formula & system & method & remark & result \\
\hline
PhEt adsorbed on Mo(110) & PhEt: ethylbenzene & rev-vdW-DF2 & - & zero-point energy change on adsorption (ΔZPE) -0.11 eV; net charge of the adsorbed species by Bader analysis -0.95 e; ΔWF on adsorption, 1.12 nm² per adsorbate -0.82 eV; upper end of the adsorbate's harmonic vibrational spectrum 3067 cm^-1 \\
AlH2(N(CH3)2) adsorbed on Al-terminated γ-TiAl(110) & - & rev-vdW-DF2 & - & zero-point energy change on adsorption (ΔZPE) 0.04 eV; net charge of the adsorbed species by Bader analysis -0.99 e; ΔWF on adsorption, 1.37 nm² per adsorbate -0.13 eV; upper end of the adsorbate's harmonic vibrational spectrum 2991 cm^-1 \\
SiH$_{4}$ adspecies on the Si-terminated (011) surface of PtSi (cell axes b < a < c) & - & rev-vdW-DF2 & - & zero-point energy change on adsorption (ΔZPE) 0.03 eV; net charge of the adsorbed species by Bader analysis -0.02 e; ΔWF on adsorption, 1.58 nm² per adsorbate -0.03 eV; upper end of the adsorbate's harmonic vibrational spectrum 2173 cm^-1 \\
SiO on Al/Sc-terminated Al$_{3}$Sc(111) & - & rev-vdW-DF2 & - & zero-point energy change on adsorption (ΔZPE) 0.02 eV; net charge of the adsorbed species by Bader analysis -1.87 e; ΔWF on adsorption, 1.16 nm² per adsorbate 0.06 eV; upper end of the adsorbate's harmonic vibrational spectrum 426 cm^-1 \\
SiCl$_{2}$I$_{2}$ on Si-terminated RhSi(011) in the MnP structure, indexed with b < a < c & - & rev-vdW-DF2 & - & zero-point energy change on adsorption (ΔZPE) 0 eV; net charge of the adsorbed species by Bader analysis -0.02 e; ΔWF on adsorption, 1.58 nm² per adsorbate -0.23 eV; upper end of the adsorbate's harmonic vibrational spectrum 541 cm^-1 \\
NO on Co/Si-terminated CoSi$_{2}$(110) & - & rev-vdW-DF2 & - & zero-point energy change on adsorption (ΔZPE) 0.08 eV; net charge of the adsorbed species by Bader analysis -0.27 e; ΔWF on adsorption, 1.21 nm² per adsorbate -0.02 eV; upper end of the adsorbate's harmonic vibrational spectrum 1807 cm^-1 \\
I* on Si/Ti-terminated Ti$_{5}$Si$_{3}$(0001) & - & rev-vdW-DF2 & the program warned about an electronic state & zero-point energy change on adsorption (ΔZPE) 0.02 eV; net charge of the adsorbed species by Bader analysis -0.59 e; ΔWF on adsorption, 1.44 nm² per adsorbate -0.05 eV; upper end of the adsorbate's harmonic vibrational spectrum 110 cm^-1 \\
CO2 adsorbed on Mo/Si-terminated tetragonal MoSi2(110) & - & rev-vdW-DF2 & - & zero-point energy change on adsorption (ΔZPE) -0.01 eV; net charge of the adsorbed species by Bader analysis -1.90 e; ΔWF on adsorption, 1.25 nm² per adsorbate 0.33 eV; upper end of the adsorbate's harmonic vibrational spectrum 1395 cm^-1 \\